compound & symmetry & method & Fermi-level DOS including spin-orbit effects [per eV per atom] \\
\hline
Mn3PaSe6 & R3 & r2SCAN & 0.37 \\